Simulation summary

[PBE] W3Mn3Pt2 [P-6m2], +1.5% biaxial strain in the (11-20) plane: atomic volume = 14 A^3/atom
[MEAM (force field)] NiCo₂Fe₂ [R3m], -4.5% biaxial strain in the (0001) plane: atomic volume = 11 A^3/atom